Simulation summary

Within r²SCAN+D3(BJ), the (110) surface of Au2AgAl in P4/mmm (4.4 Å film) is found to have a computed band gap of 0.00 eV.
A neutral tin-on-chromium antisite (SnCr) in CrSnO2 in P6_3/mmc, no. 194 (32-site supercell, all Δμ = 0 relative to the elemental phases) was studied in LDA (remark: doubtful: it includes the strain energy of another functional's geometry), where its formation energy equals 1.56 eV.
NaScBi2O6 in R3, no. 146 was studied in r2SCAN, where its lattice constant a equals 5.604 Å and its lattice constant c equals 15.48 Å.
A 2D form of ZrSnSe4 in P2_1/m, no. 11 (N = 2 layers) was studied in TASK, where its electron effective mass equals 0.68 m_e.
Within PBEsol, a neutral hafnium vacancy (VHf) (next to 3 Se and 3 Te) in a sheet of HfSeTe (supercell of 27 atoms) is found to have a density of states within about 0.4 eV of the Fermi level of 0.255 states/eV per atom.
Within SevenNet-l3i5 (machine-learned potential), BaVSn2F8 in P-1, no. 2 is found to have a lowest optical phonon at the zone centre (negative if imaginary) of 33.68 cm⁻¹.
Lutetium at a substitutional site (LuPt) in Pt (platinum) in I4/mmm, no. 139 (1 of 36 replaced) was studied in MS-PBEl (remark: doubtful: it includes the strain energy of another functional's geometry), where its substitution energy equals -3.66 eV.
Within EAM (force field), Fe2Co3Ni2(100) surface in C2/m, no. 12 (7.7-Å-thick slab) is found to have a surface energy of 2.10 J/m2.
ordered AlP0.4Sb0.6 in Imm2, no. 44 was studied in HSE06, where its computed band gap equals 1.02 eV.
Cs2HgTe2 in Ibam, no. 72 was studied in MACE-MPA-0+D3(BJ) (machine-learned potential), where its bulk modulus equals 17 GPa.
Within HSE06, the (100) surface of RuB2 in Pmmn (10.0 Å film) is found to have a work function of 5.03 eV.
Within PBEsol, Ti5VAg8 in Cmmm, no. 65 (remark: not the ground state) is found to have a computed band gap of 0.00 eV.